{"formula": "R-stacked bilayer MoSe2 sliding from the AbA BcB to the AbA CaC configuration", "case": "in-plane lattice strained -1% along both axes, site letters run upward, cations lowercase and anions uppercase", "xc": "rev-vdW-DF2", "remark": "the same calculation in r2SCAN+rVV10 missed its lab check; sensitive to the choice of valence shells", "width of a shear domain wall (Frenkel-Kontorova model) [nm]": 3.89}
{"formula": "nickel monosilicide (NiSi)", "sg": "Pnma", "case": "chlorine trapped by the nickel vacancy", "xc": "RPBE on rescaled r2SCAN geometries", "remark": "not checked against measurements; the small cell strains the interstitial, raising its energy", "log10 of the vacancies per host atom needed to trap half of the Cl (100 °C)": -24.5, "log10 of the vacancies per host atom needed to trap half of the Cl (400 °C)": -13.7, "log10 of the vacancies per host atom needed to trap half of the Cl (800 °C)": -8.7}
{"formula": "splitting of chemisorbed Ni(CH2CHCH2) into adsorbed Ni(CH2CCH2) and a hydrogen adatom on Si-terminated NiSi2(111)", "xc": "RPBE//rev-vdW-DF2", "remark": "the barrier may be too low, as DFT didn't follow the whole path", "activation barrier from the adsorbed reactant [eV]": 1.71}
{"formula": "clean Si(001)-2×1 terminated by a monolayer of Ge", "case": "reaction Si2H6(g) → Si2H5* + H* (dissociative adsorption) at the two atoms of one dimer (bare Ge and bare Ge), lateral cell area of 2.36 nm²", "xc": "transition-state theory on HSE06-D3(BJ)//r2SCAN+rVV10", "remark": "r2SCAN+rVV10 missed its lab check on barriers", "log10 of the rate constant of crossing the barrier in s⁻¹ (from the adsorbed state, 800 °C)": 9.4, "log10 of the rate constant of crossing the barrier in s⁻¹ (from the adsorbed state, 1000 °C)": 9.8}
{"formula": "substitution of NH2OH for H2O in aqueous [Fe(H2O)6]²⁺ to form [Fe(NH2OH)(H2O)5]²⁺", "case": "ligand, in any protonation state: hydroxylamine", "xc": "ωB97M-V/C-PCM//B3LYP-D4 with no outer waters", "remark": "the same calculation in ωB97M-V/SMD missed its lab check", "log10 of the binding constant at 25 °C": 1.2}
{"formula": "bare W(110) surface", "case": "reaction [C4H3N]H* + Hf(NMe2)4 → [C4H3N]Hf(NMe2)3* + HNMe2 (Hf(NMe2)4 = tetrakis(dimethylamido)hafnium) at a full inhibitor layer of pyrrole (bound by pyrrole → C4H4N* + ½ H2; 4.7 per nm²), less one molecule per cell,, in-plane cell area 1.48 nm², pressure of the gas 10 Pa", "xc": "transition-state theory on rev-vdW-DF2//r2SCAN+rVV10", "remark": "not checked against measurements; with estimated vibrations", "log10 of the net rate per site in s⁻¹, ignoring competing reactions (150 °C)": 2.5, "log10 of the net rate per site in s⁻¹, ignoring competing reactions (250 °C)": 0.7, "log10 of the net rate per site in s⁻¹, ignoring competing reactions (350 °C)": -0.5}
{"formula": "bare Cu(111) surface", "case": "reaction [C4H4N]* + HfCp(NMe2)3 → NMe2* + [C4H4N]Hf(C5H5)(NMe2)2* (HfCp(NMe2)3 = (cyclopentadienyl)tris(dimethylamido)hafnium) at a full inhibitor layer of pyrrole (bound by pyrrole → C4H4N* + ½ H2; 4.0 per nm²), less one molecule per cell,, slab cell with a surface area of 1.48 nm²", "xc": "r2SCAN+rVV10", "remark": "not checked against measurements; from a constrained structure, not a true saddle", "transition-state energy (relative to the separated reactants) [eV]": -0.21, "activation barrier (from the adsorbed state) [eV]": 0.96}
{"formula": "pristine Ir(111)", "case": "surface Ir atom (bonded to 9 Ir, and to Si of the adsorbate; 0.1 Å above the adsorbate-free surface's top heavy atom) beside reacted SiMe3Cl (split into C3H9Si (on Ir) and Cl (on Ir)), adsorbate coverage of 0.98 per nm²", "xc": "r2SCAN ΔSCF on r2SCAN+rVV10 geometries", "remark": "its lab check passed, but had no case like this; other products may be lower", "core-level Ir 4f7/2 binding energy (from the Fermi level, calibrated to one measured line) [eV]": 60.37, "core-level Ir 4f7/2 binding-energy shift (relative to the substrate's own line) [eV]": -0.44, "initial-state part of the Ir 4f7/2 shift (relative to the substrate's own line) [eV]": -0.60, "final-state (screening) part of the Ir 4f7/2 shift (relative to the substrate's own line) [eV]": 0.16}
{"formula": "substrate-free HfO2 film with a thickness of 8 cation layers, cut parallel to the (110) plane of the polar Pca21 crystal", "case": "polar along c, each face carrying 1 HCl per 36 Å² surface cell", "xc": "PBEsol on r2SCAN+rVV10 geometries", "remark": "not checked against measurements; sensitive to the arrangement of H", "magnitude of the difference between its faces' vacuum levels [eV]": 0.00}
{"formula": "gas-phase reaction [GaH2(vinyl)]2 → 2 GaH2(vinyl)", "xc": "ωB97M-V//PBE0-D3(BJ)", "remark": "not checked against measurements", "dissociation enthalpy at 298 K [kJ/mol]": 81.5, "Gibbs energy of reaction at 298 K and 1 bar [kJ/mol]": 28, "Gibbs energy of reaction at 500 K and 1 bar [kJ/mol]": -11, "Gibbs energy of reaction at 700 K and 1 bar [kJ/mol]": -51}
{"formula": "Pd2Al3", "sg": "P-3m1", "case": "off-center O on the Pd site", "xc": "r2SCAN + defect scattering theory", "remark": "not checked against measurements", "residual resistivity in the dilute limit (averaged over directions) [μΩ cm per at.%]": 21.6, "residual resistivity in the dilute limit (along a) [μΩ cm per at.%]": 18.9, "residual resistivity in the dilute limit (along c) [μΩ cm per at.%]": 27.2}
{"formula": "gas-phase reaction AlEt2Cl + NH3 → AlEt2(NH2) + HCl", "xc": "ωB97M-V//PBE0-D3(BJ) in PySCF", "remark": "not checked against measurements", "reaction enthalpy at 298 K [kJ/mol]": 72.5}